Task: estimate the GGA-PBEsol result for Y₂C₃N₆ (C2/m, #12).
Answer: calculated band gap 2.36 eV

Q: What does GGA-PBEsol give for K2BaPtO4 (I-4m2) (remark: doubtful: a missing or small moment may come from starting with too little spin, or none)?
A: The density of states within about 0.2 eV of the Fermi level is 1.373 states/eV per atom.

Q: What does HSE06 hybrid DFT give for TlIF6 (R-3m) (on the lattice of CsIF6)?
A: The onset of strong absorption (10 per μm) is 4.968 eV, the reflectance at 589 nm is 6.522 %, the refractive index at 589 nm is 1.686, the extinction coefficient at 589 nm is 0.000, the refractive index at 193 nm is 1.380 and the extinction coefficient at 193 nm is 0.062.

Q: What does PET-OMat-S (machine-learned potential) give for CrIr7 (Fm-3m)?
A: The bulk modulus is 311 GPa.